Simulation summary

Compound  Symmetry  Case  Functional  Result
AgHSe  Aem2, #39  -  rVV10  hole mass (harmonic mean over directions) 0.445 m_e; shear modulus (Hill average) 5.15 GPa; Young's modulus (Hill average) 14.12 GPa; Poisson's ratio (Hill average) 0.371
ordered CaS0.5Se0.5  P4/mmm, #123  (001)-plane biaxial strain: +1.5%  GGA-PBEsol  volume 24.4 Å³ per atom